| Compound | Space group | System | Method | Result |
|---|---|---|---|---|
| Pb2ZrTiO6 (PZT 50/50) | #38 | (001) biaxial strain, ε = +4.5% | PBEsol | maximum first-shell Pb–neighbour separation r_max 2.732 Å; ε_⊥ (normal to the (001) plane) -3.580 % |
| Ag2PbO2 | C2/c | -2% uniaxial strain along [100] | PBE | maximum first-shell Pb–neighbour separation r_max 2.487 Å; average lateral strain 0.778 % |
| Na2Au2PbGe | Cm | +3% biaxial strain in the (001) plane | PBE | maximum first-shell Pb–neighbour separation r_max 2.972 Å; ε_⊥ (normal to the (001) plane) -3.108 % |
| BaPbSn2O6 | #38 | (001) biaxial strain, ε = -0.8% | PBE | maximum first-shell Pb–neighbour separation r_max 2.444 Å; ε_⊥ (normal to the (001) plane) 0.517 % |
| PbZrO3 (lead zirconate) | #63 | +1.6% [100] uniaxial strain | r2SCAN | maximum first-shell Pb–neighbour separation r_max 2.719 Å; average lateral strain -0.361 % |
| PbGa2O4 | #9 | (001) biaxial strain, ε = +1.5% | PBE | maximum first-shell Pb–neighbour separation r_max 2.440 Å; ε_⊥ (normal to the (001) plane) -0.873 % |
| Pb7S6Se | C2/m | +2% uniaxial strain along [001] | r2SCAN | maximum first-shell Pb–neighbour separation r_max 3.066 Å; average lateral strain -0.668 % |
| Mo6PbSe4S4 | #2 | - | PBE | maximum first-shell Pb–neighbour separation r_max 3.299 Å |